Calculated properties

* Ca<sub>2</sub>HgBr<sub>6</sub> (C2/m): DFT (LDA) (remark: doubtful) directional harmonic mean hole mass ⟨1/m<sub>h</sub>*⟩⁻¹ 1.103 m₀
* Ga2SeS (Pm), sheet, 2 layers: DFT (LDA) directional harmonic mean hole mass ⟨1/m<sub>h</sub>*⟩⁻¹ 2.820 m₀
* KIBr<sub>2</sub> (R-3m): DFT-PBEsol (remark: doubtful) directional harmonic mean hole mass ⟨1/m<sub>h</sub>*⟩⁻¹ 1.836 m₀
* BaSrW2O8 (I-4): DFT-PBEsol directional harmonic mean hole mass ⟨1/m<sub>h</sub>*⟩⁻¹ 2.561 m₀, shear modulus (VRH average) 28.32 GPa, isotropic Young's modulus in the Voigt–Reuss–Hill (VRH) scheme 74.40 GPa, highest Γ-point phonon frequency of the simulation cell 916.9 cm^-1, ΔE<sub>mix</sub> vs. I41/a BaWO<sub>4</sub> and I41/a SrWO<sub>4</sub> 8.141 meV per atom, polycrystalline Poisson's ratio ν (Hill average) 0.313
* MgCd3S2Te2 (Cm): TM (remark: doubtful) directional harmonic mean hole mass ⟨1/m<sub>h</sub>*⟩⁻¹ 0.311 m₀
* Al<sub>3</sub>InSe<sub>4</sub> (Cm): DFT (LDA) directional harmonic mean hole mass ⟨1/m<sub>h</sub>*⟩⁻¹ 0.306 m₀
* Fr<sub>3</sub>FeF<sub>6</sub> (Fm-3m): DFT-r2SCAN directional harmonic mean hole mass ⟨1/m<sub>h</sub>*⟩⁻¹ 1.649 m₀, highest spin magnetic moment among all atomic sites 4.174 μ_B
* AgZn<sub>2</sub>BO<sub>4</sub> (I-42m): HLE17 (remark: doubtful) directional harmonic mean hole mass ⟨1/m<sub>h</sub>*⟩⁻¹ 1.597 m₀